Computed values

4L WSe₂ (AbA BaB AcA CaC) (sites lettered from the bottom, anions in capitals) was studied in r2SCAN+rVV10, where its lattice constant set equal to that of the freestanding monolayer equals 3.303 Å.
a 3-layer stack of MoSi2N4 in AbBcBbA CaAbAaC AcCbCcA stacking (sites lettered from the bottom, anions in capitals) was studied in LDA (remark: not checked against measurements), where its lattice constant set equal to that of the freestanding monolayer equals 2.878 Å, its electrostatic potential step Δφ across the slab (vacuum above minus below) equals -135.5 mV and its 2D sheet polarization normal to the plane (positive toward the top) equals -1.200 pC/m.
a parallel bilayer of BN sliding from Ab Bc to Ab Ca stacking (under a vertical pressure of 8 GPa, sites lettered from the bottom, anions in capitals) was studied in r2SCAN+rVV10 (remark: not checked against measurements), where its lattice constant set equal to that of the freestanding monolayer equals 2.498 Å, its change in the electrostatic potential step (top vacuum minus bottom vacuum) equals -577.8 mV, its switchable 2D polarisation (half the magnitude of the change in vertical dipole per unit area) equals 2.558 pC/m, its barrier height along the sliding path equals 13.64 meV per unit cell, its area-normalised energy barrier to interlayer sliding equals 2.523 meV/Å² and its maximum shear stress along the interlayer sliding path equals 869 MPa.
Within r2SCAN+rVV10, a 5-layer stack of MoS2 in AbA BcB CaC AcA BaB stacking (sites lettered from the bottom, anions in capitals) is found to have a lattice constant set equal to that of the freestanding monolayer of 3.171 Å.
Within rev-vdW-DF2, a stack of MoSe2, MoSe2 and WSe2 (bottom to top) in AbA CaC AbA stacking (sites lettered from the bottom, anions in capitals, strained to a common lattice) (remark: not checked against measurements) is found to have an a of 3.296 Å, a binding energy per pair of adjacent layers of 22.51 meV/Å², an electrostatic potential step Δφ across the slab (vacuum above minus below) of 42.1 mV and a 2D sheet polarization normal to the plane (positive toward the top) of 0.373 pC/m.
Within LDA, bilayer HfS₂ in antiparallel alignment as it slides from the AbC AcB to the AbC BaC configuration (sites lettered from the bottom, anions in capitals) (remark: not checked against measurements) is found to have a lattice constant set equal to that of the freestanding monolayer of 3.564 Å, a change in the electrostatic potential step (top vacuum minus bottom vacuum) of -140.7 mV, a switchable 2D polarisation (half the magnitude of the change in vertical dipole per unit area) of 0.623 pC/m, a barrier height along the sliding path of 10.53 meV per unit cell, an area-normalised energy barrier to interlayer sliding of 0.957 meV/Å² and a maximum shear stress along the interlayer sliding path of 236 MPa.
a stack of α-In2Se3-type Ga2Se3 (fourfold side down), α-In2Se3-type Ga2Se3 (fourfold side up) and α-In2Se3-type Ga2Se3 (fourfold side down) (bottom to top) in AbBcA BaCcB CaAbC stacking (sites lettered from the bottom, anions in capitals) was studied in r2SCAN+rVV10 (remark: not checked against measurements), where its lattice constant set equal to that of the freestanding monolayer equals 3.776 Å, its magnitude of the electrostatic potential step across a lone α-In2Se3-type Ga2Se3 layer on this lattice equals 1.285 V, its binding energy per pair of adjacent layers equals 16.19 meV/Å², its electrostatic potential step Δφ across the slab (vacuum above minus below) equals -1262.9 mV and its 2D sheet polarization normal to the plane (positive toward the top) equals -11.182 pC/m.
Within optB86b-vdW, a parallel bilayer of ZrS2 on GaSe sliding from AbbA BcA to AbbA CaB stacking (sites lettered from the bottom, anions in capitals, strained to a common lattice) (remark: not checked against measurements) is found to have an a of 3.713 Å, a change in the electrostatic potential step (top vacuum minus bottom vacuum) of 70.8 mV and a switchable 2D polarisation (half the magnitude of the change in vertical dipole per unit area) of 0.313 pC/m.
Within PBEsol, a CuInP2S6-type monolayer of CuInP2S6 (at -4% biaxial strain, relaxed from a polar start, dipole pointing up) (remark: not checked against measurements) is found to have an a of 5.806 Å, a distance between the top and bottom atomic planes of 3.43 Å, a 2D sheet polarization normal to the plane (positive toward the top) of 3.630 pC/m, an electrostatic potential jump across the slab, top minus bottom vacuum of 0.410 V and a mean in-plane 2D stress (positive if tensile) of -4.84 N/m.
Within optB86b-vdW, bilayer SnS₂ in antiparallel alignment as it slides from the AbC AcB to the AbC BaC configuration (at -4% biaxial strain, sites lettered from the bottom, anions in capitals) (remark: not checked against measurements) is found to have a lattice parameter fixed to that of the isolated monolayer at the same strain of 3.523 Å, a change in the electrostatic potential step (top vacuum minus bottom vacuum) of -8.6 mV, a switchable 2D polarisation (half the magnitude of the change in vertical dipole per unit area) of 0.038 pC/m, a monolayer C11^2D of 98.5 N/m and a monolayer C12^2D of 28.7 N/m.
an antiparallel bilayer of H-WTe2 on H-MoTe2 sliding from AbA BaB to AbA CbC stacking (sites lettered from the bottom, anions in capitals, strained to a common lattice) was studied in LDA (remark: not checked against measurements), where its a equals 3.470 Å, its change in the electrostatic potential step (top vacuum minus bottom vacuum) equals -6.1 mV, its switchable 2D polarisation (half the magnitude of the change in vertical dipole per unit area) equals 0.027 pC/m, its interlayer slip barrier from AbA BaB stacking equals 65.02 meV per unit cell, its area-normalized sliding barrier from the AbA BaB state equals 6.237 meV/Å² and its activation energy for interlayer sliding from AbA CbC stacking equals 1.24 meV per unit cell.
Within optB86b-vdW, a bilayer of MoSSe (S-Mo-Se from the bottom) sliding from AbA BaB to AbA CbC stacking (sites lettered from the bottom, anions in capitals) (remark: not checked against measurements) is found to have a lattice constant set equal to that of the freestanding monolayer of 3.225 Å, a change in the electrostatic potential step (top vacuum minus bottom vacuum) of -20.4 mV and a switchable 2D polarisation (half the magnitude of the change in vertical dipole per unit area) of 0.091 pC/m.
Within optB86b-vdW, bilayer SnSe₂ in antiparallel alignment as it slides from the AbC AcB to the AbC BaC configuration (at -2% biaxial strain, sites lettered from the bottom, anions in capitals) (remark: not checked against measurements) is found to have a lattice parameter fixed to that of the isolated monolayer at the same strain of 3.754 Å, a change in the electrostatic potential step (top vacuum minus bottom vacuum) of -47.7 mV, a switchable 2D polarisation (half the magnitude of the change in vertical dipole per unit area) of 0.211 pC/m, a monolayer C11^2D of 73.5 N/m and a monolayer C12^2D of 20.2 N/m.
Within r2SCAN+rVV10, a bilayer of WSSe (S-W-Se from the bottom) on MoSSe (Se-Mo-S from the bottom) sliding from AbA BaB to AbA CbC stacking (sites lettered from the bottom, anions in capitals, strained to a common lattice) (remark: not checked against measurements) is found to have an a of 3.236 Å, a biaxial strain of the MoSSe (Se-Mo-S from the bottom) layer of 0.02 %, a magnitude of the electrostatic potential step across a lone MoSSe layer on this lattice of 0.741 V, a biaxial strain of the WSSe (S-W-Se from the bottom) layer of -0.02 %, a magnitude of the electrostatic potential step across a lone WSSe layer on this lattice of 0.716 V and a change in the electrostatic potential step (top vacuum minus bottom vacuum) of 2.3 mV.
an α-In2Se3-type monolayer of Ga2S3 (relaxed from a polar start, fourfold metal below and sixfold above) was studied in LDA (remark: not checked against measurements), where its a equals 3.555 Å, its distance between the top and bottom atomic planes equals 5.88 Å, its height of the middle anion above the metals' mean equals 0.335 Å, its 2D sheet polarization normal to the plane (positive toward the top) equals -13.41 pC/m and its electrostatic potential jump across the slab, top minus bottom vacuum equals -1.515 V.
Within LDA, an AbA CaC AbA-stacked MoS₂/WS₂/MoS₂ heterotrilayer (sites lettered from the bottom, anions in capitals, strained to a common lattice) (remark: not checked against measurements) is found to have an a of 3.124 Å, an electrostatic potential step Δφ across the slab (vacuum above minus below) of 0.0 mV and a 2D sheet polarization normal to the plane (positive toward the top) of 0.000 pC/m.
a parallel bilayer of boron phosphide on WS2 sliding from AbA Bc to AbA Ca stacking (sites lettered from the bottom, anions in capitals, strained to a common lattice) was studied in r2SCAN+rVV10 (remark: not checked against measurements), where its a equals 3.186 Å, its WS₂ layer strain (biaxial) equals 0.40 %, its biaxial strain of the boron phosphide layer equals -0.40 % and its interlayer binding energy (in AbA Bc stacking) equals 20.07 meV/Å².
Within optB86b-vdW, a parallel bilayer of CdI2-type CaCl2 on InSe sliding from AbbA BcA to AbbA CaB stacking (sites lettered from the bottom, anions in capitals, strained to a common lattice) (remark: not checked against measurements) is found to have an a of 4.036 Å, a change in the electrostatic potential step (top vacuum minus bottom vacuum) of -68.9 mV and a switchable 2D polarisation (half the magnitude of the change in vertical dipole per unit area) of 0.305 pC/m.
Within r2SCAN+rVV10, a 5-layer stack of WS2 in AbA BcB CbC BaB AcA stacking (sites lettered from the bottom, anions in capitals) is found to have a lattice constant set equal to that of the freestanding monolayer of 3.173 Å.
Within rev-vdW-DF2, a pair of identically oriented GaSe monolayers undergoing interlayer slip from AbbA BccB to AbbA CaaC stacking (sites lettered from the bottom, anions in capitals) (remark: not checked against measurements) is found to have a lattice constant set equal to that of the freestanding monolayer of 3.783 Å, a change in the electrostatic potential step (top vacuum minus bottom vacuum) of 49.8 mV, a switchable 2D polarisation (half the magnitude of the change in vertical dipole per unit area) of 0.220 pC/m, a monolayer C11^2D of 72.4 N/m and a monolayer C12^2D of 16.2 N/m.
Within rev-vdW-DF2, an antiparallel bilayer of WSi2N4 sliding from AbBcBbA BaAcAaB to AbBcBbA CbBaBbC stacking (sites lettered from the bottom, anions in capitals) (remark: not checked against measurements) is found to have a lattice constant set equal to that of the freestanding monolayer of 2.909 Å.
Within optB86b-vdW, bilayer α-In₂Se₃ with oppositely polarized layers (tetrahedral sides inward) sliding from AcBbA BcCaB into AcBbA CaAbC registry (at -1% biaxial strain, sites lettered from the bottom, anions in capitals) (remark: not checked against measurements; a layer's own planes slip at some shifts, so it may keep its form only by symmetry) is found to have a lattice parameter fixed to that of the isolated monolayer at the same strain of 4.007 Å, a change in the electrostatic potential step (top vacuum minus bottom vacuum) of 27.7 mV and a switchable 2D polarisation (half the magnitude of the change in vertical dipole per unit area) of 0.123 pC/m.
Within LDA, a 4-layer stack of H-MoTe2 in AbA CaC AbA BcB stacking (sites lettered from the bottom, anions in capitals) (remark: not checked against measurements) is found to have a lattice constant set equal to that of the freestanding monolayer of 3.465 Å, an electrostatic potential step Δφ across the slab (vacuum above minus below) of -69.3 mV and a 2D sheet polarization normal to the plane (positive toward the top) of -0.614 pC/m.
Within LDA, a parallel bilayer of GaSe-type AlS on H-MoTe2 sliding from AbA BccB to AbA CaaC stacking (sites lettered from the bottom, anions in capitals, strained to a common lattice) (remark: not checked against measurements) is found to have an a of 3.489 Å, a change in the electrostatic potential step (top vacuum minus bottom vacuum) of -15.0 mV, a switchable 2D polarisation (half the magnitude of the change in vertical dipole per unit area) of 0.066 pC/m, a sliding barrier (out of AbA BccB stacking) of 20.85 meV per unit cell, a sliding barrier per area (out of AbA BccB stacking) of 1.979 meV/Å² and a sliding barrier (out of AbA CaaC stacking) of 8.96 meV per unit cell.